DFT results

PET-OMAD-S (machine-learned potential) gives a (11-20)-oriented rhombohedral HfSiC2 surface [R3m] (6.6 Å thick film) a surface energy of 1.57 J/m².